crystal  space group  case  functional  remark  result
monoclinic HfO2  P21/c  Ca on Hf's site next to W on Hf's site, charge -1, spin 1/2, about C1 symmetry, nucleus: Hf with 7 O at 2.04 to 2.23 Å, 3.41 Å from the atom with the most spin  r2SCAN on HSE06 geometries  -  spin-up minus spin-down electron count in the atom's Voronoi cell 0.007 electrons
gas-phase ligand-exchange reaction CoCl2 + SiH2I2 → CoClI + SiH2ClI  -  -  ωB97X-D3(BJ)  -  Co-I distance (new bond, first product) 2.40 angstrom; Co–I Mayer bond order in the first product (new bond) 1.27; Hirshfeld charge of Co in the first product 0.38 e; length of the new silicon–chlorine bond in the second reaction product 2.04 angstrom; Mayer bond index for the Si-Cl bond formed in the second product 1.18; Hirshfeld charge at the Si center of the second product 0.30 e
rhombohedral LaAlO3  R-3c  interstitial Li, in the lowest form on its migration path  PBEsol  rough, as the host's stress is far from linear; depends on the cell's size; not checked against measurements  algebraically smallest eigenvalue of Pij, the elastic dipole tensor, in the +1 charge state with EF at the valence-band edge (positive if the crystal expands) 2.3 eV; middle principal elastic dipole moment at charge +1, Fermi level at VBM (sign convention: positive expands the crystal) 7.1 eV; largest eigenvalue of the defect force-dipole tensor at charge +1, with the Fermi level at the valence band edge (positive when the defect expands the lattice) 18.0 eV
splitting of surface-bound H2O into surface-bound OH and one hydrogen adatom on iridium (111) precovered with methylcyclopentadienyl at an areal density of 1.9 nm⁻²  -  lateral cell area: 1.61 nm²  rev-vdW-DF2  -  dTS(O-H), breaking bond 1.43 angstrom; absolute value of the transition-state imaginary frequency, frozen slab 1006 cm⁻¹; net QTAIM charge on the adsorbate in the transition state -0.24 e; change in forward activation energy on including zero-point energy -0.14 eV
bixbyite Y2O3  -  Y monovacancy (V_Y), Y site with 6 O ligands, mean bond length 2.28 Å, net spin moment 3 μB when the charge is +2 and 2 μB when it is +1  HSE06  the spin is unsure; the carrier changes its orbital on the way; the host also self-traps holes; from an extrapolated curve; such barriers missed their lab check, and real ones can be far lower  hole capture barrier Eb (classical, CCD, initial charge state q = +1) 0.05 eV
trigonal tungsten carbide (W2C)  P-31m, no. 162  O bound to the W vacancy, O coordination: 3 W + 1 C, incl. E_f of the W vacancy, μ_O from O2(g), μ_W from elemental W  r2SCAN  not checked against measurements  solution energy E_sol excluding zero-point energy -0.46 eV; dissolution energy including zero-point vibrational energy -0.42 eV
t-PbZr0.5Ti0.5O3(001) (space group P4mm) between TiC(001) electrodes in short circuit  -  17 cation planes thick, ending in PbO, ordered alloy, rock-salt TiC strained to fit the film, abrupt single-domain model, planes counted from the interface that the polarization points away from  r2SCAN+rVV10  not checked against measurements; the electrode is strained by up to 7.7%  mean Bader charge per cation in cation plane 13 1.40 e; mean Bader charge per cation in cation plane 14 2.46 e; mean Bader charge per cation in cation plane 15 1.40 e; mean Bader charge per cation in cation plane 16 2.46 e; mean Bader charge per cation in cation plane 17 0.99 e
RuCl2(CO)3_ads → RuCl2(CO)2_ads + CO_ads on the Ru(0001) slab (areal density of preadsorbed CO = 7.9 nm⁻²)  -  lateral cell area: 1.02 nm²  RPBE//rev-vdW-DF2  the reactant is unbound in this method, so this means little  ETS − EIS, with the adsorbed reactant as initial state 0.79 eV
aluminum nitride (AlN)  -  Sc–B defect pair (Sc_Al–B_Al), charge +1, Cs symmetry, atom: the defect's B, with 3 N as neighbours  r2SCAN  -  highest single-atom vibrational wavenumber with all other atoms frozen 881 cm⁻¹; middle principal Einstein frequency of the atom with the rest of the lattice held fixed 814 cm⁻¹; lowest vibrational wavenumber from the single-atom partial Hessian (all other atoms frozen) 648 cm⁻¹
heterobilayer with PtS2 on top of polar CuBiP2S6  -  PtS2 on the polar layer's Cu-free face, √3×√3 on 1×1 cells twisted by 30°, polar layer strained to fit with its dipole pointing away from the interface  optB86b-vdW  not checked against measurements  VBM relative to the vacuum level above -6.309 eV; CBM energy referenced to the top-surface vacuum level -4.752 eV
interstitial O near the interface of HfO2 on Si(001)  -  0.6 Å into the Si from interface 2, the lower (001) face of Si against HfO2, bonded to 2 Si at charge 0, bonded to 1 Hf + 1 Si at charge -2, Fermi level at the VBM of Si, against O2 molecules  r2SCAN  one site in one model; its rebonding leaves an atom further out short of a bond; its depth differs with its charge; not checked against measurements  E_form(q = -2) -1.76 eV
reaction Hf(cyclo[CCHCHCHCH])(CH3)2(Cp)* → Hf(CH3)2(Cp)* + cyclo[CCHCHCHCH]* on Si-terminated HfSi(210) (axes b < c < a)  -  -  r2SCAN+rVV10//rev-vdW-DF2  the same calculation in rev-vdW-DF2 missed its lab check; an adsorbate's ring lies on the surface, and has nearly left its metal  ETS − EIS, with the adsorbed reactant as initial state 1.01 eV